Formula	Space group	Case	Method	Remark	Substitution energy [eV]
Cu2SnTe3	Cm	Se substituting for Sn, 1 in 5	DFT-HSE06	doubtful: it includes the strain energy of another functional's geometry	2.12
V10Ge7	P-31m	In substituting for Ge (12-fold site), 1 in 14	DFT-PBEsol	-	1.78